Calculated properties

FrPtO2 [Cmcm]
functional: GGA-PBEsol
volume: 25.4 Å³ per atom

SrCa3Au4As4 [C2/m, No. 12]
functional: HSE
remark: doubtful: it includes the strain energy of another functional's geometry
energy of mixing from SrAuAs and CaAuAs in the P63/mmc structure: 3.874 meV/atom

Ta2PtAl3 [R-3m, No. 166]
functional: PET-MAD-S 1.6 (machine-learned potential)
bulk modulus: 180 GPa

NiAuPb2 [P-3m1, No. 164], -2.4% biaxial strain in the (10-10) plane
functional: DFT-LDA
calculated band gap: 0.00 eV

CsVCl6 [F-43m, No. 216]
functional: MACE-MPA-0 (machine-learned potential)
volume: 39.6 Å³ per atom

CsCd4P2As [P4/mmm, No. 123]
functional: SG4
remark: without LO-TO splitting
top optical phonon: 259 cm⁻¹

InAlN2 [R-3m, No. 166], +1.2% biaxial strain in the (0001) plane
functional: HSE
calculated band gap: 2.90 eV
measured: Al0.5In0.5N (alloy, wurtzite, P63mc): optical gap = 2.56 eV (film, sputtered on sapphire, degenerate n-type 10^20-10^21 cm-3, Burstein-Moss shifted)

Ca2Al2Se5 [P-3m1, No. 164]
functional: RPA@r²SCAN
energy of formation: -1.56 eV per atom

Ca2AuAg [P4/mmm]
functional: GGA-PBEsol
volume: 23.4 Å³ per atom

LaZn3Ge [I4mm, No. 107]
functional: BEEF-vdW
calculated band gap: 0.00 eV

Li2InBr3 [P-4m2], at 4 GPa
functional: GGA-PBEsol
calculated band gap: 2.45 eV

Zr2Ni2Sn [Cmmm]
functional: HISS
remark: without LO-TO splitting
top optical phonon: 256 cm⁻¹

CsCuSe [Cmcm, No. 63]
functional: HSE
calculated smallest direct gap: 2.780 eV
hole mass (harmonic mean over directions): 0.681 m_e
shear modulus (Hill average): 5.96 GPa
Young's modulus (Hill average): 15.66 GPa
Poisson's ratio (Hill average): 0.312
longitudinal speed of sound in a polycrystal: 2.329 km/s

Zn4Te3Se [Amm2, No. 38]
functional: PET-OMAD-S (machine-learned potential)
lowest optical phonon at the zone centre (negative if imaginary): 14.61 cm⁻¹

hexagonal indium mononitride, -3% biaxial strain in the (10-10) plane
functional: PET-OMAD-S (machine-learned potential)
energy relative to the unstrained cell: 18.38 meV/atom
mean in-plane stress, positive in tension: -6.433 GPa

LuIr4Au [F-43m, No. 216]
functional: GGA-PBEsol
bulk modulus: 242 GPa